Computed values

compound  space group  system  theory  modulus of rigidity [GPa]  E-modulus [GPa]
Cr3N2  I4/mmm  -  GGA-PBE  152  369
SrIrO3  R-3c, No. 167  -  r²SCAN  63.9  172
β-LuAlB4  -  -  r²SCAN  162  377
Cs3GaCl6  F-43m, No. 216  -  r²SCAN  7  19
LaMgZn2  Fm-3m, No. 225  -  GGA-PBE  30  75
ScMgIn  Cmmm  -  r²SCAN  25  66
YNiAl  P-62m, No. 189  -  r²SCAN  37.7  100
Zr3Mn2  I4/mmm, No. 139  -  r²SCAN  45  116
MgZrS2  P63/mmc, No. 194  spin-restricted  r²SCAN  75  183
TiNiP  Pnma, No. 62  -  r²SCAN  106  271
K2Ti5O8N2  Cm, No. 8  -  r2SCAN+rVV10  52  131
AgHgI3  Cc, No. 9  spin-restricted  r2SCAN+rVV10  5  14
Mg2TiB4O  R-3m, No. 166  -  GGA-PBE  141  333
Rb2TeO4  I4/mmm  -  r²SCAN  38  94
RbCeSe2  R-3m, No. 166  -  r2SCAN+rVV10  22  54
BaPd2As2  P4/nmm  -  r²SCAN  35  92